First-principles data

At the HSE06 level, SnCdSeO6 [P312, no. 149] shows a computed lowest direct band-gap energy E_dir of 3.201 eV.
According to evGW0@PBEsol, Y6ZnGeN8 [P-42m] has a computed lowest direct band-gap energy E_dir of 1.177 eV.
At the HSE06 level, Pt2Ge2TeS [P21] shows a computed lowest direct band-gap energy E_dir of 1.120 eV.
According to rev-vdW-DF2, TaLaO4 [Cmc2_1, no. 36] has a computed lowest direct band-gap energy E_dir of 3.514 eV.
At the DD-PBE0 level, LuTl2InCl6 [R3] shows a computed lowest direct band-gap energy E_dir of 5.134 eV.
According to LMBJ, InLiSSe [I2_12_12_1, no. 24] (-3% uniaxial deformation along [100]) has a computed lowest direct band-gap energy E_dir of 2.974 eV.
At the LDA level, SnGe4SSe4 [R3m, no. 160] (remark: doubtful: it relaxed to a cell whose proportions differ from the given one's by over 8%) shows a computed lowest direct band-gap energy E_dir of 0.381 eV.
According to LDA, K4Na2AsBi [P-6m2, no. 187] has a computed lowest direct band-gap energy E_dir of 0.171 eV.
According to DD-r²SCANH, KTlAgTaSe4 [I222] (on the lattice of KTlInTaSe4) has a computed lowest direct band-gap energy E_dir of 2.551 eV.
According to MS-B86bl, cubic antiperovskite Mg3NAs has a computed lowest direct band-gap energy E_dir of 1.687 eV.
According to r²SCAN0, Sr2Ga2Al2TeS7 [Cm] (+2.4% uniaxial strain along [100]) has a computed lowest direct band-gap energy E_dir of 4.700 eV.
At the HSE06 level, K2Li2ThO4 [C2/m] (-2.25% biaxial strain in the (001) plane, other dimensions held) shows a computed lowest direct band-gap energy E_dir of 4.746 eV.
According to AM05, ordered Sn0.5Ge0.25Si0.25 [P-4m2, no. 115] (pressurized to 8 GPa) has a computed lowest direct band-gap energy E_dir of 0.399 eV.
According to HSE06, Al2InGa2As5 [Cm] (+2.4% biaxial strain in the (010) plane) has a computed lowest direct band-gap energy E_dir of 1.081 eV, a total energy per atom referenced to zero strain of 12.64 meV atom⁻¹ and an average in-plane stress (σ_xx + σ_yy)/2 (tensile > 0) of 3.426 GPa.
At the vdW-DF3-opt2 level, RuYNaH6 [F-43m, no. 216] ((111) biaxial strain, ε = -2.4%) shows a computed lowest direct band-gap energy E_dir of 2.572 eV.
At the HSE06 level, hexagonal perovskite Ta4Ba5O15 (+0.8% uniaxial deformation along [1-100]) shows a computed lowest direct band-gap energy E_dir of 4.659 eV, a total energy per atom referenced to zero strain of 0.562 meV atom⁻¹ and an applied uniaxial stress (σ > 0 for tension) of 1.559 GPa.
At the r²SCAN level, CaAl2SnO6 [R3] shows a computed lowest direct band-gap energy E_dir of 3.433 eV.
According to DD-RSH-CAM, Ca4O3F2 [C2/m] has a computed lowest direct band-gap energy E_dir of 7.975 eV.
At the CAM-B3LYP level, AlGa3P2Sb2 [C2] (-2% biaxial strain in the (100) plane) shows a computed lowest direct band-gap energy E_dir of 4.395 eV.
At the HSE06 level, ZrSi [F-43m, no. 216] shows a computed lowest direct band-gap energy E_dir of 0.436 eV.
When unstrained Ga2O3 (β, monoclinic, C2/m) is measured, the smallest direct gap is 4.76 eV. According to r²SCAN+D4, monoclinic Ga2O3 ((100) biaxial strain, ε = +2.4%) has a computed lowest direct band-gap energy E_dir of 3.012 eV.
At the M06-SX level, chalcopyrite ZnSnN2 [I-42d] (+1% biaxial strain in the (001) plane, other dimensions held) shows a computed lowest direct band-gap energy E_dir of 1.534 eV, a total energy per atom referenced to zero strain of 1.618 meV atom⁻¹ and an average in-plane stress (σ_xx + σ_yy)/2 (tensile > 0) of 3.214 GPa.
At the LDA level, Zn3BeTe4 [P-43m, no. 215] ((111) biaxial strain, ε = +1.5%) shows a computed lowest direct band-gap energy E_dir of 1.331 eV.
According to GW (G₀W₀@r²SCAN), Li5AlO4 [P2/m] has a computed lowest direct band-gap energy E_dir of 8.037 eV.